1. molybdenum(VI) sulfide (MoS₃) [Pc, No. 7]: r2SCAN+rVV10 magnetic moment 0.00 μB/atom
2. ThVO₄ [Cmc2₁, No. 36]: HSE06 hybrid DFT magnetic moment 0.00 μB/atom
3. BiNbO4 [R3]: SCAN magnetic moment 0.00 μB/atom
4. SnVO₃F [P2₁, No. 4]: r2SCAN+rVV10 magnetic moment 0.00 μB/atom
5. Mo₅P₃ [Amm2, No. 38]: r2SCAN+rVV10 magnetic moment 0.00 μB/atom
6. NiAl₃O₅ [P2/m, No. 10]: r2SCAN+U magnetic moment 0.00 μB/atom
7. Ca4P2Te [I-42d]: r2SCAN+rVV10 magnetic moment 0.00 μB/atom
8. NaAgCuAuS₂ [Fddd, No. 70]: r2SCAN meta-GGA magnetic moment 0.00 μB/atom